Calculated properties

Compound, System, Functional, Remark, Result
wurtzite AlN co-doped with B (4.17% of cation sites) and Y (4.17% of cation sites), "cell and ions relaxed to zero stress, single Al44B2Y2N48 SQS cell", hybrid DFT (HSE06), this method missed its lab check, calculated band gap (counting any defect levels) 5.4 eV
tetragonal (P42/nmc) ZrO2 with Sc on 3.12% of the cation sites and Nb on 3.12% of the cation sites, "stress-free, one quasi-random Zr30ScNbO64 cell", hybrid DFT (HSE06), not checked against measurements, calculated band gap (counting any defect levels) 5.1 eV
m-HfO2 (space group P21/c) with substitutional Ta at 6.25% of cation sites and N at 3.12% of anion sites, "cell and ions relaxed to zero stress, single Hf30Ta2O62N2 SQS cell", DFT (r2SCAN), not checked against measurements, calculated band gap (counting any defect levels) 4.0 eV
polar orthorhombic Hf0.5Zr0.5O2 (space group 29) with a cation-site Ce fraction of 6.25%, "(001) thin film, in-plane biaxial strain -1%, one Hf15Zr15Ce2O64 quasirandom supercell, homogeneous ferroelectric switching along the polar/spacer layer-exchange path", HSE06 on r2SCAN+rVV10 geometries, -, calculated band gap (at the transition state) 4.2 eV
zinc blende AlN doped with 33.3% Dy on the cation sites, "cell and ions relaxed to zero stress, single Al32Dy16N48 SQS cell", DFT (r2SCAN), the same calculation in HSE06 missed its lab check; 4f levels left out, calculated band gap (counting any defect levels) 3.0 eV
Pca2₁ ZrO2 with La on 6.25% and Mo on 3.12% of the cation sites, "cell and ions relaxed to zero stress, single Zr29La2MoO64 SQS cell", DFT (r2SCAN), not checked against measurements, calculated band gap (counting any defect levels) 2.3 eV
antipolar Pbca-ZrO2 with 3.12% of the host cations replaced by strontium and 1.56% of the oxygen sites left vacant to compensate, "in-plane cell vectors of the polar phase's (001) plane scaled by -2% biaxial strain, own orientation of lowest energy, one special quasi-random Zr31SrO63 cell", HSE06 on r2SCAN+rVV10 geometries, not checked against measurements, calculated band gap (counting any defect levels) 5.4 eV
antipolar orthorhombic (Pbca) Hf0.5Zr0.5O2 with Y on 12.5% of the cation sites and compensating vacancies on 3.12% of the O sites, "stress-free, one quasi-random Hf14Zr14Y4O62 cell", DFT (r2SCAN), not checked against measurements, calculated band gap (counting any defect levels) 4.2 eV
polar orthorhombic (Pca21) HfO2 with In on 12.5% of the cation sites and compensating vacancies on 3.12% of the O sites, "stress-free, one quasi-random Hf28In4O62 cell, uniform polarization reversal through the tetragonal structure", HSE06 on r2SCAN+rVV10 geometries, "the tetragonal structure is no minimum here, so the path may pass by others", calculated band gap (at the transition state) 5.3 eV
polar orthorhombic (Pca21) HfO2 with Zn on 9.38% of the cation sites and compensating vacancies on 4.69% of the O sites, "cell and ions relaxed to zero stress, single Hf29Zn3O61 SQS cell", HSE06 on r2SCAN+rVV10 geometries, not checked against measurements, calculated band gap (counting any defect levels) 5.0 eV
6.25 cat.% Al-doped tetragonal ZrO2 (P42/nmc) with 1.56% compensating plus 1.56% uncompensated vacancies on the O sites, "cell and ions relaxed to zero stress, single Zr30Al2O62 SQS cell", HSE06 on r2SCAN+rVV10 geometries, not checked against measurements, calculated band gap (counting any defect levels) 2.1 eV
"w-GaN:Sc with Sc at 50% of cation sites, located in every other (0001) cation plane", fully relaxed Ga24Sc24N48 supercell, DFT (PBEsol), the same calculation in HSE06 missed its lab check, calculated band gap (counting any defect levels) 2.2 eV
polar orthorhombic (Pca21) HfO2 with Mg on 3.12% of the cation sites and compensating vacancies on 1.56% of the O sites, "(001) film, -3% biaxial strain, one Hf31MgO63 SQS", DFT (r2SCAN), not checked against measurements, calculated band gap (counting any defect levels) 4.3 eV
the 180° domain wall on (010) in polar orthorhombic (Pca21) HfO2, "with the tetragonal pattern reversed and the polar layers shifted by half a cell, strained across the polar axis by 0% along a and +1.5% along b", HSE06 on r2SCAN+rVV10 geometries, not checked against measurements, "calculated band gap (of a single domain, on the supercell's k-mesh) 6.1 eV; calculated band gap (with the walls, on the supercell's k-mesh) 5.4 eV; valence band maximum relative to that of a single domain 0.46 eV; ΔE_c relative to a single domain -0.22 eV"
polar orthorhombic (Pca21) ZrO2 with Zn on 3.12% of the cation sites and compensating vacancies on 1.56% of the O sites, "(001) film at -2% biaxial strain, one quasi-random Zr31ZnO63 cell", DFT (LDA), not checked against measurements, calculated band gap (counting any defect levels) 3.5 eV
bilayer of WSSe (Se-W-S from the bottom) on MoSSe (Se-Mo-S from the bottom) in AbA BcB stacking, "atomic planes listed from the bottom, A/B/C for anions, layers strained to share one in-plane unit cell", HSE06 on r2SCAN+rVV10 geometries, not checked against measurements, calculated band gap 1.0 eV